DFT results

β-Ga2Se3 (space group Cc), Cu substituting for Ga (site 2 of 2), 1 in 12 by LDA (remark: doubtful: it includes the strain energy of another functional's geometry) => ΔE_sub 1.94 eV
In2AlAs3 (space group P1), substitutional Zn on the In site (site 1 of 4), 1 in 12 by HSE06 (remark: doubtful: the k-mesh, or the interpolation on it, may be too coarse) => ΔE_sub 0.83 eV
MgY2HfO6 (space group P21/c), substitutional N on the O site (site 3 of 3), 1 in 24 by PBEsol => ΔE_sub 5.62 eV
stannite Cu2HgGeS4 (space group I-42m), Pb substituting for Cu, 1 in 8 by SevenNet-0 (machine-learned potential) => ΔE_sub 0.69 eV
LaYGaAl (space group F-43m), substitutional Zn on the Al site, 1 in 16 by HSE06 => ΔE_sub 0.02 eV
Ca2LaRuO6 (space group Pc), substitutional Sr on the Ca site (6-fold site), 1 in 8 by r²SCAN (remark: not the ground state) => ΔE_sub 0.97 eV
TaNbW2Co8 (space group P3m1), Ni substituting for Co (site 2 of 4), 1 in 24 by PET-OMat-S (machine-learned potential) => ΔE_sub 0.06 eV
W3Mo3Al2 (space group R32), Ge substituting for Al, 1 in 8 by HSE06 => ΔE_sub 0.37 eV
Mg2La3In (space group C2/m), substitutional Tl on the In site, 1 in 4 by HSE06 => ΔE_sub 0.19 eV
Y2Ir3Si5 (space group C2/c), Zn substituting for Si (site 3 of 3), 1 in 20 by PBEsol => ΔE_sub 1.08 eV
wurtzite zinc(II) sulfide, substitutional Hf on the Zn site, 1 in 18 by HSE06 (remark: doubtful: it includes the strain energy of another functional's geometry) => ΔE_sub 1.82 eV
Ti2Mo2SeTe7 (space group P3m1), Bi substituting for Te (site 2 of 7), 1 in 21 by HSE06 (remark: doubtful: it includes the strain energy of another functional's geometry) => ΔE_sub 1.65 eV